First-principles data

Calculations on a Ga atom (with a share of the trapped electrons; neighbours O at 1.85, 1.91 and 1.95 Å; nearest metal Ga at 2.37 Å; 1.92 Å from the defect) at an O vacancy (charge 0; the missing O was bonded to 3 Ga; nearest metals Ga at 1.7 Å, Ga at 1.9 Å, Ga at 2.4 Å, Ga at 2.8 Å and Zn at 3.3 Å) in a-InGaZnO4 obtained at a quenching rate of 3 K ps⁻¹ with r2SCAN (remark: a learned potential made the glass) yield a Δns in the atomic sphere relative to the same atom without the defect of 0.17.

With rev-vdW-DF2, we obtain for the elementary step AlF2* → AlF* + F* at the Al/Co-terminated (110) surface of CoAl (remark: this method puts whole depositions too far uphill) a ΔE_rxn (species adsorbed separately) of 0.54 eV.

With optB88-vdW//r2SCAN+rVV10, we obtain for the reaction Ru(tmm)(CO)3 → C7H5O3Ru* + H* (by C-H scission; Ru(tmm)(CO)3 = tricarbonyl(trimethylenemethane)ruthenium) at a full inhibitor layer of 3-hexyne (bound by hexyne → C6H9* + ½ H2; 3.4 per nm²), less one molecule per cell, on clean (0001) facet of Co (1.47 nm² periodic slab model) (remark: not checked against measurements; an unconfirmed saddle; the reference layer relaxed to a lower form) a TS energy relative to separated reactants of 0.09 eV, an activation barrier from the adsorbed state of 0.80 eV and a transition-state energy difference between the inhibited and uninhibited surfaces (inhibited − uninhibited, each at its best site) of 2.06 eV.

Calculations on the reaction Ru(cymene)(chd)* → Ru(cyclo[C(C(CH3)2)CHCHC(CH3)CHCH])(chd)* + H* on Ru(0001) precovered with 5.0 H per nm² (1.59 nm² cell, chd: 1,3-cyclohexadiene, cymene: p-cymene) with r2SCAN+rVV10//rev-vdW-DF2 (remark: the same calculation in rev-vdW-DF2 missed its lab check on clean surfaces' barriers; the search may have missed a lower arrangement of the layer) yield an activation energy from the adsorbed reactant of 0.29 eV and a TS energy shift, covered minus clean surface, gas-referenced of 0.17 eV.

With PBEsol, we obtain for perovskite SrTiO3 with 3 Ba for Sr in 4 formula units (lowest arrangement found, (001) film at -3% biaxial strain, space group P4mm, pseudocubic axes a ≤ b) (remark: not checked against measurements; for one orientation of the dopants; the cell is polar, so this may be a frozen ferroelectric's response; omits the quantum motion that keeps real SrTiO3 non-polar; includes local shifts around the defects) an ionic polarization P_ion (nominal charges) of 32.9 μC/cm2.

Calculations on HCl adsorbed on Ge(100)-(2×1), with one H on each dimer atom (coverage 0.78 per nm², intact) with r2SCAN+rVV10 yield a net atoms-in-molecules (Bader) charge on the adsorbate of -0.04 e and an adsorption-induced vacuum level shift of 0.10 eV.

Calculations on wurtzite AlN with B on 16.7% of the cation sites ((0001) film at +3% biaxial strain, one quasi-random Al40B8N48 cell) with HSE06 on r2SCAN+rVV10 geometries (remark: this method missed its lab check) yield a calculated bandgap (counting any defect levels) of 4.57 eV.

With HSE06 on r2SCAN geometries, we obtain for an H atom (of a hydroxyl; nearest O at 1.035 and 1.50 Å; its O has Ga at 1.96 Å (which has 3 O), Zn at 1.99 Å (4 O), In at 2.30 Å (5 O)) at an O vacancy holding two H (charge +2; as one H on metal and a hydroxyl; the missing O was bonded to 2 In and 2 Ga; nearest metals Ga at 1.8 Å, Ga at 2.2 Å, In at 2.4 Å, In at 2.5 Å and Zn at 3.5 Å) in amorphous In-Ga-Zn-O (In:Ga:Zn = 4:2:3) (remark: such values missed their lab check, which had only other elements; a learned potential made the glass) a ²H NMR quadrupolar coupling parameter C_Q of 0.124 MHz and an asymmetry ηQ of the quadrupole coupling tensor of 0.03.

Calculations on interstitial N at the Σ11 (113)[1-10] STGB in CaF2-type NiSi2 (area per solute atom of 0.72 nm²) with r2SCAN (remark: not checked against measurements) yield a ΔW_sep per solute atom (Rice-Wang), solute at the most stable site of either fracture surface, negative for embrittlement of -0.63 eV, a change in ideal work of separation per area, solute in its most stable free-surface site on either side of -0.14 J/m2 and an E_seg^FS (interstitial in bulk NiSi2 → lowest-energy site on either fracture surface, negative = bound) of -2.38 eV.

Calculations on rutile-structured TiO2 with 2 scandium substituted for titanium and 1 missing oxygen atom per 8 formula units (lowest-energy configuration found, (110) film under 0% biaxial strain, space group Imm2) with DD-PBE0 on r2SCAN+rVV10 geometries (remark: not checked against measurements; for one orientation of the dopants) yield a calculated bandgap of 3.88 eV.

With r2SCAN, we obtain for a suspended (001)-oriented film, 1.07 nm in thickness, of TiSi2 [No. 70] (a < b < c setting, 5 atomic planes, ordered H adatoms on the top face, coverage 5.1 nm⁻²) (remark: this method missed its lab check on elements' work functions) an electron work function W, mean of the top and bottom sides of 3.81 eV.

With optB88-vdW//rev-vdW-DF2, we obtain for the elementary step CH3CH(CH2)NC(CH3)NCH(CH3)CH3* + * → CH3CH(CH3)NC(CH3)NC(CH2)CH3* + H* on θ-CuAl2(001) with Al termination (remark: not checked against measurements) a ΔE_rxn (species adsorbed separately) of 0.29 eV.

With LAK on r2SCAN geometries, we obtain for a Ga atom (bonded to 4 O at 1.84 to 1.90 Å) in amorphous In-Ga-Zn-O (In:Ga:Zn = 2:2:1) (defect-free quenched configuration #8) (remark: such values missed their lab check; a learned potential made the glass; the sign means little, as η is near 1) a ⁷¹Ga NMR quadrupolar coupling parameter C_Q of 10.0 MHz.

Calculations on the band of the symmetric N-C stretch of CH3 bonded to N (mixed with the rock of CH3 bonded to N; 2 modes per cell) at the reacting site after the step N-H* + SiMe2(NMe2)2 → N-SiMe(NMe2)2* + CH4 on β-Si3N4(0001) with 6.0 NH2 and 6.0 NH per nm² (1.5 nm² cell) with rev-vdW-DF2 (remark: the product may have lower forms) yield an average length of the stretching bonds of 1.454 Å.

With LAK on r2SCAN geometries, we obtain for an O atom (bonded to 2 In, 1 Ga and 1 Zn; 3.00 Å from the defect) at an O vacancy holding two H (charge +2; as one H on metal and a hydroxyl; the missing O was bonded to 3 In and 1 Ga; nearest metals Ga at 1.8 Å, In at 2.3 Å, In at 2.5 Å, In at 2.5 Å and Ga at 3.6 Å) in amorphous In-Ga-Zn-O (In:Ga:Zn = 2:1:2) (remark: such values missed their lab check; a learned potential made the glass) an oxygen-17 quadrupolar coupling C_Q of 2.45 MHz.

Calculations on an O vacancy in amorphous In-Ga-Zn oxide (In:Ga:Zn = 1:1:2) with r2SCAN (remark: a learned potential made the glass; not checked against measurements; the RPA puts such levels lower in energy) yield a standard deviation among samples of the (+2/0) adiabatic transition level, each charge's most stable site of 0.14 eV.